| compound | system | functional | mass-weighted structural difference ΔQ = (Σ mi ΔR_i²)^½ between charge states +1 and 0 [amu^½ Å] | maximum atomic displacement between charge states +1 and 0 [Å] |
|---|---|---|---|---|
| rhombohedral LaAlO3 | point defect Ti_Al, net magnetization 0 μB (q = +1), 1 μB (q = 0) | HISS | 1.83 | 0.10 |